Calculated properties

H adsorbed on clean ZrN(100), coverage 19.1 nm⁻², in-plane supercell area: 0.84 nm2
functional: r2SCAN+rVV10
remark: a rebuilt layer, which a real surface needn't reach
average Bader charge on added H atoms coordinated to 2 Zr: -0.53 e
mean H-Zr bond distance for added H coordinated to 2 Zr: 2.014 Å